DFT results

We ran optB88-vdW on the (110) V₅RhPt₄ surface [P4/mmm] (7.6 Å film) and found that its vacuum work function is 4.97 eV.
When NbMo₃As₆ [Cm] is calculated with PET-OMAD-S (machine-learned potential), the formation energy is -0.34 eV atom⁻¹.
We ran r2SCAN meta-GGA on a neutral S vacancy (site 1 of 2) in TiS2 [I4/m] (36-atom cell) (remark: doubtful: the moment doesn't fit the electron count, so bands are partly filled on this k-mesh) and found that its calculated largest energy gap near the Fermi level is 0.529 eV and its calculated HOMO-LUMO gap is 0.000 eV. When undoped TiS2 (1T, P-3m1) is measured, the band gap is 0.17 eV.
We ran SevenNet-l3i5 (machine-learned potential) on TaNb₃Ni₄Pt₄ [Pmm2] and found that its compression modulus is 171 GPa.